Calculated properties

LiCoAs [#129]; DFT (r2SCAN); bare plasma frequency ωpl: 3.16 eV; r.m.s. Fermi speed: 3.20 ×10⁵ m/s; product of electrical resistivity ρ and carrier mean free path λ: 17.1 ×10⁻¹⁶ Ω m²; minimum plasma frequency: 2.06 eV; largest principal plasma frequency: 3.59 eV; ρ0λ along the best axis: 13.1 ×10⁻¹⁶ Ω m²
LaZnAsN [#160]; DFT (r2SCAN); bare plasma frequency ωpl: 3.26 eV; r.m.s. Fermi speed: 3.26 ×10⁵ m/s; product of electrical resistivity ρ and carrier mean free path λ: 17.2 ×10⁻¹⁶ Ω m²; minimum plasma frequency: 2.59 eV; largest principal plasma frequency: 3.55 eV; ρ0λ along the best axis: 15.7 ×10⁻¹⁶ Ω m²
Cu2HgSnTe2Se2 [#42]; r²SCAN+rVV10; bare plasma frequency ωpl: 0.66 eV; r.m.s. Fermi speed: 3.31 ×10⁵ m/s; product of electrical resistivity ρ and carrier mean free path λ: 430 ×10⁻¹⁶ Ω m²; minimum plasma frequency: 0.59 eV; largest principal plasma frequency: 0.74 eV; ρ0λ along the best axis: 318 ×10⁻¹⁶ Ω m²
La2Ag2Zn3 [#12]; DFT (r2SCAN); bare plasma frequency ωpl: 3.65 eV; r.m.s. Fermi speed: 4.40 ×10⁵ m/s; product of electrical resistivity ρ and carrier mean free path λ: 17.4 ×10⁻¹⁶ Ω m²; minimum plasma frequency: 3.36 eV; largest principal plasma frequency: 3.80 eV; ρ0λ along the best axis: 15.1 ×10⁻¹⁶ Ω m²
Ag2AlTeSe4 [#1]; r²SCAN+rVV10; bare plasma frequency ωpl: 1.76 eV; r.m.s. Fermi speed: 2.85 ×10⁵ m/s; product of electrical resistivity ρ and carrier mean free path λ: 47.6 ×10⁻¹⁶ Ω m²; minimum plasma frequency: 1.08 eV; largest principal plasma frequency: 2.16 eV; ρ0λ along the best axis: 33.1 ×10⁻¹⁶ Ω m²
ScZrPd2Sn2 [#160]; DFT (r2SCAN); bare plasma frequency ωpl: 2.79 eV; r.m.s. Fermi speed: 3.74 ×10⁵ m/s; product of electrical resistivity ρ and carrier mean free path λ: 25.1 ×10⁻¹⁶ Ω m²; minimum plasma frequency: 2.33 eV; largest principal plasma frequency: 3.00 eV; ρ0λ along the best axis: 21.7 ×10⁻¹⁶ Ω m²
BiMgTeO6 [P-31c]; DFT (r2SCAN); bare plasma frequency ωpl: 2.49 eV; r.m.s. Fermi speed: 3.41 ×10⁵ m/s; product of electrical resistivity ρ and carrier mean free path λ: 28.8 ×10⁻¹⁶ Ω m²; minimum plasma frequency: 2.28 eV; largest principal plasma frequency: 2.86 eV; ρ0λ along the best axis: 23.1 ×10⁻¹⁶ Ω m²
Pd3Bi2Se2 [#12]; DFT (r2SCAN); bare plasma frequency ωpl: 3.46 eV; r.m.s. Fermi speed: 6.02 ×10⁵ m/s; product of electrical resistivity ρ and carrier mean free path λ: 26.4 ×10⁻¹⁶ Ω m²; minimum plasma frequency: 2.94 eV; largest principal plasma frequency: 3.89 eV; ρ0λ along the best axis: 21.6 ×10⁻¹⁶ Ω m²
Cs3Rh2O6 [#148]; DFT (r2SCAN); bare plasma frequency ωpl: 0.89 eV; r.m.s. Fermi speed: 2.36 ×10⁵ m/s; product of electrical resistivity ρ and carrier mean free path λ: 163 ×10⁻¹⁶ Ω m²; minimum plasma frequency: 0.12 eV; largest principal plasma frequency: 1.53 eV; ρ0λ along the best axis: 55.7 ×10⁻¹⁶ Ω m²
Rb3Ce2MgS6 [#12]; r²SCAN+rVV10; bare plasma frequency ωpl: 0.14 eV; r.m.s. Fermi speed: 0.12 ×10⁵ m/s; product of electrical resistivity ρ and carrier mean free path λ: 335 ×10⁻¹⁶ Ω m²; minimum plasma frequency: 0.03 eV; largest principal plasma frequency: 0.17 eV; ρ0λ along the best axis: 224 ×10⁻¹⁶ Ω m²
Y6AuTe2 [#189]; r²SCAN+rVV10; bare plasma frequency ωpl: 2.32 eV; r.m.s. Fermi speed: 2.43 ×10⁵ m/s; product of electrical resistivity ρ and carrier mean free path λ: 24.6 ×10⁻¹⁶ Ω m²; minimum plasma frequency: 1.36 eV; largest principal plasma frequency: 3.52 eV; ρ0λ along the best axis: 11.0 ×10⁻¹⁶ Ω m²
Ag3Ga [#59]; DFT (r2SCAN); bare plasma frequency ωpl: 7.57 eV; r.m.s. Fermi speed: 11.3 ×10⁵ m/s; product of electrical resistivity ρ and carrier mean free path λ: 10.1 ×10⁻¹⁶ Ω m²; minimum plasma frequency: 7.16 eV; largest principal plasma frequency: 8.25 eV; ρ0λ along the best axis: 8.77 ×10⁻¹⁶ Ω m²
CuAgGa [#12]; DFT (r2SCAN); bare plasma frequency ωpl: 7.11 eV; r.m.s. Fermi speed: 10.9 ×10⁵ m/s; product of electrical resistivity ρ and carrier mean free path λ: 11.0 ×10⁻¹⁶ Ω m²; minimum plasma frequency: 6.47 eV; largest principal plasma frequency: 8.15 eV; ρ0λ along the best axis: 8.69 ×10⁻¹⁶ Ω m²
MgRhIr2B [#123]; DFT (r2SCAN); bare plasma frequency ωpl: 4.58 eV; r.m.s. Fermi speed: 5.23 ×10⁵ m/s; product of electrical resistivity ρ and carrier mean free path λ: 12.5 ×10⁻¹⁶ Ω m²; minimum plasma frequency: 4.53 eV; largest principal plasma frequency: 4.67 eV; ρ0λ along the best axis: 12.2 ×10⁻¹⁶ Ω m²
Ca3Pt4Ge4 [Immm]; DFT (r2SCAN); bare plasma frequency ωpl: 3.45 eV; r.m.s. Fermi speed: 4.50 ×10⁵ m/s; product of electrical resistivity ρ and carrier mean free path λ: 19.7 ×10⁻¹⁶ Ω m²; minimum plasma frequency: 3.01 eV; largest principal plasma frequency: 4.13 eV; ρ0λ along the best axis: 13.6 ×10⁻¹⁶ Ω m²
Nb4Pd4Pt3 [#12]; DFT (r2SCAN); bare plasma frequency ωpl: 4.78 eV; r.m.s. Fermi speed: 5.03 ×10⁵ m/s; product of electrical resistivity ρ and carrier mean free path λ: 11.4 ×10⁻¹⁶ Ω m²; minimum plasma frequency: 2.12 eV; largest principal plasma frequency: 6.90 eV; ρ0λ along the best axis: 5.70 ×10⁻¹⁶ Ω m²
Ti8Ni3Pd [#123]; DFT (r2SCAN); bare plasma frequency ωpl: 4.09 eV; r.m.s. Fermi speed: 3.83 ×10⁵ m/s; product of electrical resistivity ρ and carrier mean free path λ: 11.5 ×10⁻¹⁶ Ω m²; minimum plasma frequency: 3.12 eV; largest principal plasma frequency: 4.50 eV; ρ0λ along the best axis: 9.59 ×10⁻¹⁶ Ω m²
Zr2GeSb [R-3m]; DFT (r2SCAN); bare plasma frequency ωpl: 4.14 eV; r.m.s. Fermi speed: 5.51 ×10⁵ m/s; product of electrical resistivity ρ and carrier mean free path λ: 16.3 ×10⁻¹⁶ Ω m²; minimum plasma frequency: 2.65 eV; largest principal plasma frequency: 4.71 eV; ρ0λ along the best axis: 12.8 ×10⁻¹⁶ Ω m²
Tb3Ni6Ga2 [Im-3m]; DFT (r2SCAN); bare plasma frequency ωpl: 2.13 eV; r.m.s. Fermi speed: 1.91 ×10⁵ m/s; product of electrical resistivity ρ and carrier mean free path λ: 23.2 ×10⁻¹⁶ Ω m²
LaMg2Au4Al [#166]; DFT (r2SCAN); bare plasma frequency ωpl: 4.98 eV; r.m.s. Fermi speed: 7.02 ×10⁵ m/s; product of electrical resistivity ρ and carrier mean free path λ: 14.9 ×10⁻¹⁶ Ω m²; minimum plasma frequency: 4.08 eV; largest principal plasma frequency: 5.37 eV; ρ0λ along the best axis: 13.1 ×10⁻¹⁶ Ω m²
9R Cu; DFT (r2SCAN); bare plasma frequency ωpl: 8.77 eV; r.m.s. Fermi speed: 10.8 ×10⁵ m/s; product of electrical resistivity ρ and carrier mean free path λ: 6.97 ×10⁻¹⁶ Ω m²; minimum plasma frequency: 8.57 eV; largest principal plasma frequency: 8.86 eV; ρ0λ along the best axis: 6.64 ×10⁻¹⁶ Ω m²; vs measured: Cu (Fm-3m): plasma energy = 9.3 eV (bulk)
BaPd4In2 [I4/mcm]; DFT (r2SCAN); bare plasma frequency ωpl: 3.95 eV; r.m.s. Fermi speed: 4.85 ×10⁵ m/s; product of electrical resistivity ρ and carrier mean free path λ: 16.5 ×10⁻¹⁶ Ω m²; minimum plasma frequency: 3.59 eV; largest principal plasma frequency: 4.57 eV; ρ0λ along the best axis: 12.2 ×10⁻¹⁶ Ω m²
HfRhAu2 [#59]; DFT (r2SCAN); bare plasma frequency ωpl: 4.04 eV; r.m.s. Fermi speed: 4.76 ×10⁵ m/s; product of electrical resistivity ρ and carrier mean free path λ: 15.6 ×10⁻¹⁶ Ω m²; minimum plasma frequency: 3.22 eV; largest principal plasma frequency: 4.42 eV; ρ0λ along the best axis: 13.5 ×10⁻¹⁶ Ω m²
HfCoIn [#63]; DFT (r2SCAN); bare plasma frequency ωpl: 4.30 eV; r.m.s. Fermi speed: 6.01 ×10⁵ m/s; product of electrical resistivity ρ and carrier mean free path λ: 16.9 ×10⁻¹⁶ Ω m²; minimum plasma frequency: 2.44 eV; largest principal plasma frequency: 5.30 eV; ρ0λ along the best axis: 13.1 ×10⁻¹⁶ Ω m²
VPdPtAu [P4mm]; DFT (r2SCAN); bare plasma frequency ωpl: 4.95 eV; r.m.s. Fermi speed: 4.25 ×10⁵ m/s; product of electrical resistivity ρ and carrier mean free path λ: 9.43 ×10⁻¹⁶ Ω m²; minimum plasma frequency: 2.68 eV; largest principal plasma frequency: 5.76 eV; ρ0λ along the best axis: 7.10 ×10⁻¹⁶ Ω m²
YNiSb2 [#129]; DFT (r2SCAN); bare plasma frequency ωpl: 4.19 eV; r.m.s. Fermi speed: 5.32 ×10⁵ m/s; product of electrical resistivity ρ and carrier mean free path λ: 16.7 ×10⁻¹⁶ Ω m²; minimum plasma frequency: 2.49 eV; largest principal plasma frequency: 4.82 eV; ρ0λ along the best axis: 13.0 ×10⁻¹⁶ Ω m²
Sr2Au2Zn [#12]; DFT (r2SCAN); bare plasma frequency ωpl: 3.18 eV; r.m.s. Fermi speed: 4.76 ×10⁵ m/s; product of electrical resistivity ρ and carrier mean free path λ: 24.7 ×10⁻¹⁶ Ω m²; minimum plasma frequency: 2.67 eV; largest principal plasma frequency: 3.72 eV; ρ0λ along the best axis: 18.5 ×10⁻¹⁶ Ω m²
Y5BiTe4 [#139]; r²SCAN+rVV10; bare plasma frequency ωpl: 4.93 eV; r.m.s. Fermi speed: 7.33 ×10⁵ m/s; product of electrical resistivity ρ and carrier mean free path λ: 15.5 ×10⁻¹⁶ Ω m²; minimum plasma frequency: 4.51 eV; largest principal plasma frequency: 5.12 eV; ρ0λ along the best axis: 14.2 ×10⁻¹⁶ Ω m²
Ca2PtIn3 [#194]; DFT (r2SCAN); bare plasma frequency ωpl: 3.80 eV; r.m.s. Fermi speed: 6.23 ×10⁵ m/s; product of electrical resistivity ρ and carrier mean free path λ: 22.5 ×10⁻¹⁶ Ω m²; minimum plasma frequency: 3.50 eV; largest principal plasma frequency: 3.94 eV; ρ0λ along the best axis: 22.2 ×10⁻¹⁶ Ω m²
La4Ir2Zn [#8]; DFT (r2SCAN); bare plasma frequency ωpl: 1.90 eV; r.m.s. Fermi speed: 2.30 ×10⁵ m/s; product of electrical resistivity ρ and carrier mean free path λ: 34.9 ×10⁻¹⁶ Ω m²; minimum plasma frequency: 1.53 eV; largest principal plasma frequency: 2.17 eV; ρ0λ along the best axis: 26.0 ×10⁻¹⁶ Ω m²
Mg2Zr2Pd3 [#160]; DFT (r2SCAN); bare plasma frequency ωpl: 2.15 eV; r.m.s. Fermi speed: 2.91 ×10⁵ m/s; product of electrical resistivity ρ and carrier mean free path λ: 33.5 ×10⁻¹⁶ Ω m²; minimum plasma frequency: 2.09 eV; largest principal plasma frequency: 2.27 eV; ρ0λ along the best axis: 31.4 ×10⁻¹⁶ Ω m²
Ca2LaCBi [#123]; r²SCAN+rVV10; bare plasma frequency ωpl: 2.52 eV; r.m.s. Fermi speed: 4.41 ×10⁵ m/s; product of electrical resistivity ρ and carrier mean free path λ: 37.1 ×10⁻¹⁶ Ω m²; minimum plasma frequency: 2.16 eV; largest principal plasma frequency: 3.13 eV; ρ0λ along the best axis: 22.2 ×10⁻¹⁶ Ω m²